Computed values

monoclinic Pt7Mn3 [No. 12], uniaxial strain ε = -3% along [010] by PBEsol -> magnetization M 1.21 Bohr magnetons per atom